K₂UF₆ (P-62m)
functional: PBEsol+U
magnetic moment per atom: 0.22 μB per atom

CsCaBiBr₆ (P-31m)
functional: HSE06 hybrid DFT
theoretical energy band gap: 1.80 eV

Ba2WO5 (Pnma)
functional: DFT (PBEsol)
average volume per atom: 15.0 Å³/atom

Cd₂Hg₂ZnTe₅ (I-4m2)
functional: DFT (PBEsol)
lowest zone-centre optic mode frequency (negative when imaginary): 19.67 cm^-1

MoSe₂ (P-6m2), at 2 GPa
functional: DSH
theoretical energy band gap: 1.32 eV
experimental value: MoSe2 (2H, P63/mmc) at ambient pressure: band gap 1.1 eV (bulk, indirect)

Ru₃Si₄ (C2/m)
functional: r2SCAN meta-GGA
formation energy per atom: -0.35 eV/atom

NaAg₂InCl₆ (R3)
functional: DFT (PBEsol)
second-order elastic constant C33: 39.95 GPa
second-order elastic constant C44: 7.90 GPa
Poisson's ratio ν_H in the Hill approximation: 0.395
longitudinal sound speed in the polycrystalline material: 3.373 km s⁻¹
v_t (polycrystal): 1.403 km s⁻¹
θ_D from the mean sound velocity: 164.8 K

Si₃As₄ (P-43m)
functional: HSE06+D3(BJ)
theoretical energy band gap: 0.95 eV

Nb2GeSe2 (R-3m), -1.2% uniaxial strain along [1-100]
functional: r2SCAN+D3(BJ)
DOS within ~0.2 eV of E_F: 0.487 states/eV per atom
energy relative to the unstrained structure: 0.882 meV/atom
uniaxial tensile stress (negative in compression): -1.218 GPa

In₆AlSb₃As₄ (R3m)
functional: MACE-MPA-0 (machine-learned potential)
lowest zone-centre optic mode frequency (negative when imaginary): 25.47 cm^-1

C₂₀H₁₄F₄O₄ (P-1), at 0.5 GPa
functional: HSE06+D3(BJ)
lowest zone-centre optic mode frequency (negative when imaginary): 33.79 cm^-1

AlBAs₂ (R3m)
functional: HSE06 hybrid DFT
theoretical energy band gap: 1.36 eV

Cu₃BrI₂ (Imm2)
functional: DFT (PBEsol)
remark: doubtful
static dielectric constant ε_0: 8.1

CoFe₃Ni₄ (P4/mmm)
functional: DFT (PBEsol)
DOS within ~0.2 eV of E_F: 0.758 states/eV per atom
degree of spin polarisation around E_F: -45.11 %
maximum site-projected spin moment: 2.508 μB

V₂Ir₃Zn (P4/mmm)
functional: PBEsol+DMFT
largest paramagnetic-state d-shell local moment at long times: 0.331 μB
max. d-shell μ_inst: 1.838 μB
quasiparticle mass renormalisation: 1.263

Cd₄HgSTe₄ (Cm)
functional: HSE06 hybrid DFT
theoretical energy band gap: 1.09 eV

CsCdCO₃F (P-6m2)
functional: DFT (PBEsol)
average volume per atom: 15.6 Å³/atom

MnFe₂PdPt₂ (P4mm)
functional: PBEsol+DMFT
remark: not the ground state
largest paramagnetic-state d-shell local moment at long times: 3.924 μB
max. d-shell μ_inst: 4.024 μB

ilmenite-type ZnSiO₃
functional: Hartree-Fock
theoretical lowest direct band-gap energy E_dir: 15.61 eV

Au₄Si₂TeSe₅ (Cm)
functional: DFT (PBEsol)
VRH shear modulus G: 8.97 GPa
aggregate Young's modulus Y (VRH): 24.07 GPa
Poisson's ratio ν_H in the Hill approximation: 0.342
longitudinal sound speed in the polycrystalline material: 2.242 km s⁻¹
v_t (polycrystal): 1.099 km s⁻¹
θ_D from the mean sound velocity: 124.9 K

Zr₃PtNiAgAl₃ (P-62m)
functional: HSE06 hybrid DFT
remark: doubtful: it includes the strain energy of another functional's geometry
energy relative to the ordered P-6 structure: -6.982 meV/atom

Au7Ag2In2 (Immm)
functional: r2SCAN meta-GGA
theoretical energy band gap: 0.00 eV

TaAgCu (P4/nmm), -1% uniaxial strain along [100]
functional: PET-OMat-S (machine-learned potential)
average volume per atom: 15.9 Å³/atom

HfTiNbSn (P4mm), -1.6% biaxial strain in the (001) plane
functional: DFT (PBEsol)
theoretical energy band gap: 0.00 eV